compound, system, method, remark, result
"freestanding (01-12)-oriented α-Al2O3 (corundum structure, R-3c) film 8 cation layers thick", "indexed with a = 4.8 Å, b = 4.8 Å, c = 13.0 Å, coverage of 1 H2O per 24 Å² on each surface", r2SCAN+rVV10, not checked against measurements, "avg. bond length of surface O (CN = 3) 1.85 Å; Bader partial charge averaged over surface oxygen atoms bridging 3 cations -1.65 e; avg. bond length of surface O (CN = 4) 1.92 Å; Bader partial charge averaged over surface oxygen atoms bridging 4 cations -1.68 e; avg. M–OH bond length (surface OH, bound to 1 cation) 1.79 Å; average Bader charge on surface OH species coordinated to 1 metal atom -0.81 e"
Cl_O in a-InGaZnO4 (cooling rate 270 K/ps), "in place of an O atom that was bonded to two Zn (1.87, 1.98 Å) and two In (2.08, 2.22 Å)", DD-PBE0, a learned potential made the glass; not checked against measurements; one site in one model; includes a lasting rearrangement of the glass, (−/+) defect level below the bottom of the conduction band 0.08 eV
Mo(110) with half a monolayer of O adsorbed at three-fold hollows in a (2×1) pattern, "surface Mo atom (bonded to O and 10 Mo, and to O of the adsorbate; 1.2 Å below the adsorbate-free surface's top heavy atom; one of 2 alike) beside reacted Si(OEt)4 (split into C6H15O3Si (on Mo and O) and C2H5O (on Mo)), adsorbed at a surface density of 0.89 × 10¹⁴ per cm²", r2SCAN on r2SCAN+rVV10 geometries, other products may be lower, "Bader atomic charge q(Mo) in the electronic ground state 0.61 e; net Bader charge of the core-ionized molybdenum atom, core-hole charge included 0.17 e"
"SiOCH, modeled as methylated amorphous SiO2 with 2.8 Si-CH3 and 1.4 OH per nm²", "reaction Ru(PhEt)(Et-chd) → Ru(PhEt)* + Et-chd (Ru(PhEt)(Et-chd) = (1-ethyl-1,4-cyclohexadiene)(ethylbenzene)ruthenium) at a full inhibitor layer of (dimethylamino)trimethylsilane (bound by SiMe3(NMe2) + H* → SiC3H9* + C2H7N; 0.7 per nm²), A = 1.45 nm² per cell", rev-vdW-DF2//r2SCAN+rVV10, not checked against measurements; one patch of a glass that a learned potential made; the slab may have a lower form, overall energy change of reaction from isolated reactants to isolated products 3.31 eV